{"compound": "KBaAs", "space_group": "F4̄3m, no. 216", "method": "r2SCAN meta-GGA", "remark": "doubtful", "harmonic average of the effective mass of holes over crystal directions [m₀]": 1.274}
{"compound": "MgHg₂Zn₂Se₅", "space_group": "C222₁, no. 20", "method": "SOGGA", "remark": "doubtful: the gap is so narrow that the bands may be inverted", "electron effective mass m* [m₀]": 0.04}
{"compound": "KMgBiI₆", "space_group": "P312, no. 149", "method": "DFT-LDA", "theoretical energy gap [eV]": 2.7}
{"compound": "NaCaLuH₆", "space_group": "P6̄, no. 174", "system": "+0.8% biaxial strain in the (11-20) plane", "method": "r2SCAN meta-GGA", "strain energy Es [meV/atom]": 0.360, "mean in-plane normal stress in the tension-positive convention [GPa]": 0.974}
{"compound": "Zr₂HfCu₃", "space_group": "P4/mmm, no. 123", "method": "HSE06 hybrid DFT", "remark": "doubtful: the cells may be in different spin or electronic states, so their differences needn't come from the stated change", "formation energy [eV/atom]": 0.0}
{"compound": "Ag₂HfTeO₆", "space_group": "R3, no. 146", "method": "MGGAC", "electron effective mass m* [m₀]": 0.37}
{"compound": "Y4BSeS2", "space_group": "Cmmm", "method": "GGA-PBEsol", "average DOS within approximately ±0.4 eV of the Fermi level [states/eV per atom]": 0.300}
{"compound": "Ta₃In₂Te₆", "space_group": "R32, no. 155", "system": "on the lattice of Ta3In2Se6", "method": "GGA-PBEsol", "average DOS within approximately ±0.4 eV of the Fermi level [states/eV per atom]": 0.447}